Simulation summary

| Crystal | Space group | System | Functional | Remark | CBM depth below vacuum [eV] |
|---|---|---|---|---|---|
| Ba$_{2}$MgH$_{6}$ | Fm-3m | (111) surface plane, thickness t = 13.8 Å | HSE06 | - | 0.78 |
| Pb$_{3}$Sn$_{2}$Se$_{5}$ | R-3m | (11-20) surface plane, thickness t = 4.3 Å | r2SCAN | - | 3.27 |
| Mg2ZnN2 | I4/mmm | (110) surface, 11.1 Å film | rev-vdW-DF2 | - | 3.68 |
| SrYAuSe$_{3}$ | P2$_{1}$/m | (010) surface plane, thickness t = 8.2 Å | r2SCAN+D3(BJ) | - | 3.60 |
| Ti$_{2}$Pd$_{2}$GaBi | I-42d | (110) surface plane, thickness t = 4.3 Å | r2SCAN | - | 4.17 |
| BaGaSbF | P4/nmm | (100) surface, 9.6 Å film | TM | - | 3.10 |
| BaPdTe | - | (110) film, about 11 Å thick (on the ordered crystal's own axes), with Sr for the outermost Ba | PBEsol | - | 3.21 |
| SnMoO4 | I41md | (110) surface, 4.7 Å film | HSE06 | not the ground state | 3.53 |